DFT results

[PET-OMat-S (machine-learned potential)] Ge9Si5 (space group Cm), neutral silicon interstitial (Si(i)), 42-atom supercell, Si-rich conditions: formation enthalpy = 3.17 eV
[PET-OMat-S+D3(BJ) (machine-learned potential)] As2CdGeRb (space group P-1), neutral xenon at an interstitial site (Xe(i)), 40-atom supercell, elemental reference states: formation enthalpy = 2.96 eV
[AM05] Ga7Te10 (space group R32), neutral Te vacancy (site 1 of 5), 34-atom cell, Ga-rich (remark: doubtful: it includes the strain energy of another functional's geometry): formation enthalpy = 2.11 eV
[LDA] Hf8C5N3 (space group R-3m), neutral Hf vacancy (next to 4 C and 2 N), 32-atom cell, from the pure elements (remark: doubtful: it includes the strain energy of another functional's geometry): formation enthalpy = 7.46 eV
[r²SCAN+D3(BJ)] ordered Sn0.5Ge0.5S0.5Se1.5 (space group P3m1), neutral sulfur-on-tin antisite (S(Sn)) (next to 3 S and 3 Se), 36-atom supercell, elemental reference states: formation enthalpy = 2.60 eV
[r²SCAN] As4Ga6PSb (space group Pmm2), neutral vacant gallium site (Va(Ga)) (site 4 of 6), 24-atom supercell, elemental reference states (remark: doubtful): formation enthalpy = 3.46 eV
[GGA-PBEsol] CoIr4Ru4 (space group I4/mmm), neutral vacant ruthenium site (Va(Ru)), 27-atom supercell, elemental reference states: formation enthalpy = 2.66 eV
[r²SCAN+D3(BJ)-ATM+SOC] In6P2AsSb3 (space group Pmm2), neutral In vacancy (site 2 of 6), 24-atom cell, from the pure elements (remark: doubtful: it includes the strain energy of another functional's geometry): formation enthalpy = 3.14 eV